DFT results

## the gas-phase protolysis ZrH2F2 + H2 → ZrH3F + HF
collision-limit rate theory on r²SCAN-D4//ωB97X-D3(BJ) results
remark: the same calculation in ωB97M-V missed its lab check on rates; no saddle was found, and the real rate may be far lower
upper-bound log₁₀[k$_∞$(100 °C)/(cm³ molec⁻¹ s⁻¹)]: -42.4
upper-bound log₁₀[k$_∞$(200 °C)/(cm³ molec⁻¹ s⁻¹)]: -35.2
upper-bound log₁₀[k$_∞$(300 °C)/(cm³ molec⁻¹ s⁻¹)]: -30.5
upper-bound log₁₀[k$_∞$(400 °C)/(cm³ molec⁻¹ s⁻¹)]: -27.2